Computed values

| crystal | case | theory | remark | z coordinate relative to the sheet's mid-plane [Å] |
|---|---|---|---|---|
| one Ni atom on free-standing monolayer 1T-TiS2 with one S vacancy in the upper face | where it lands from above | r²SCAN+rVV10 | this method missed its lab check | 0.91 |